Simulation summary

Formula  Symmetry  System  Theory  Remark  Result
YFe2Al  P63/mmc  -  r²SCAN  -  crystal density 5.71 g/cc; energy above the convex hull of competing phases 50 meV atom⁻¹; atomisation energy per atom 4.45 eV atom⁻¹; DOS at the Fermi level 0.74 per eV per atom
Sr2BiFeSe5  Pnma  -  r2SCAN+rVV10  -  net magnetic moment μ 0.00 μB/atom
Ba2MoN3  P-1  -  r²SCAN  -  volume 19.6 A^3/atom
ReOs3  P63/mmc  -  r²SCAN  -  shear modulus 271 GPa; E-modulus 671 GPa
ordered Mg0.125Zn0.875O(001) surface  Cm  -  r²SCAN  -  surface energy σ 1.14 J/m^2
Co3Se4 (tricobalt tetraselenide)  C2/m  (40-1) facet  r²SCAN  -  surface energy σ 0.57 J/m^2
Li5GeAs3  C2/c  -  r²SCAN  -  E_f -0.60 eV atom⁻¹
Pd5GeSb  P4/mmm  -  r²SCAN  -  shear modulus 49 GPa; E-modulus 133 GPa
ordered In0.5Al0.5O  Pna21  -  r²SCAN  no self-trapped carrier was found  electron self-trapping energy 0.00 eV
Mg8Hg3ZnSe12(-132) surface  P1  -  r²SCAN  -  surface energy σ 0.43 J/m^2
La3Ru2Sn3  Cmcm  -  r²SCAN  -  E_f -0.59 eV atom⁻¹
NaAlMo2O8  C2/c  -  r2SCAN+rVV10, without spin-orbit coupling, over all directions  -  conduction-band effective mass 5.10 m₀
BaVSi3O9  Cc  -  r2SCAN+U  -  crystal density 3.73 g/cc
HgTi3N2  P63/mmc  -  GGA-PBEsol  -  E_f -1.43 eV atom⁻¹
C4N5S3  P21/c  -  r2SCAN+rVV10  -  K_0 20 GPa
Ba7BeGe8O24  P1  -  HSE  -  net magnetic moment μ 0.00 μB/atom